- tetragonal Sr2CaTcO6 (strontium calcium technetium oxide) [I4/m]: MS1 density of states N(E) averaged over approximately E_F ± 0.4 eV 0.534 states/eV per atom
- tetragonal ordered Hf0.25Zr0.75N [P4/mmm], P(N) center (next to 6 Zr), site fraction 1/16: HISS density of states N(E) averaged over approximately E_F ± 0.4 eV 0.278 states/eV per atom
- trigonal Ru-Co-Cu compound Ru4Co9Cu [P3m1]: DFT-PBEsol density of states N(E) averaged over approximately E_F ± 0.4 eV 1.143 states/eV per atom, spin polarisation of the electronic states near the Fermi level -14.06 %, G_H 125.0 GPa, E_Hill 323.5 GPa, C11 456.5 GPa, C12 198.2 GPa
- monoclinic Ta2MoAlN2 (tantalum molybdenum aluminum nitride) [P21/m], Al(Ta)^{0} center (site 2 of 2), 24-site supercell: DFT (LDA) density of states N(E) averaged over approximately E_F ± 0.4 eV 0.266 states/eV per atom
- orthorhombic Sr2AuGe3 (strontium gold germanide) [Fmmm], Zn(Ge) center (site 2 of 2), site fraction 1/12: DFT-r2SCAN density of states N(E) averaged over approximately E_F ± 0.4 eV 0.293 states/eV per atom
- tetragonal As2NbSi2Zr [P4mm]: DFT-PBEsol density of states N(E) averaged over approximately E_F ± 0.4 eV 0.274 states/eV per atom
- tetragonal Ca-Ir-Sn compound Ca2IrSn8 [P4/mmm]: DFT-HSE06 density of states N(E) averaged over approximately E_F ± 0.4 eV 0.314 states/eV per atom
- tetragonal Sr-Rh-Ga compound SrRh2Ga2 [I4/mmm], v(Ga)^{0} center, 25-site supercell: DFT-PBEsol density of states N(E) averaged over approximately E_F ± 0.4 eV 0.382 states/eV per atom